Q: What does r2SCAN give for Ir2MnCa2 (C2/c)?
A: The ρλ along the worst axis is 121 ×10⁻¹⁶ Ω m² and the spin polarization of the current is 13 %.

Q: What does r2SCAN give for Mg4Y3Ca (P4/mmm)?
A: The ρλ along the worst axis is 23.2 ×10⁻¹⁶ Ω m² and the spin polarization of the current is 12 %.

Task: estimate the r2SCAN+rVV10 result for IrCa2Sb2 (C2/m).
Answer: ρλ along the worst axis 55.1 ×10⁻¹⁶ Ω m²

Q: What does r2SCAN+rVV10 give for In6GaBi2 (Amm2)?
A: The ρλ along the worst axis is 15.8 ×10⁻¹⁶ Ω m².

Q: What does r2SCAN give for RhCoTe6 (R-3)?
A: The ρλ along the worst axis is 29.1 ×10⁻¹⁶ Ω m².

Task: estimate the r2SCAN+rVV10 result for TlK2As (Pbcm).
Answer: ρλ along the worst axis 977 ×10⁻¹⁶ Ω m²

Task: estimate the r2SCAN result for CuRh2Y4 (R-3m).
Answer: ρλ along the worst axis 15.2 ×10⁻¹⁶ Ω m²

Task: estimate the r2SCAN result for Zr3N2 (R-3m).
Answer: ρλ along the worst axis 26.4 ×10⁻¹⁶ Ω m²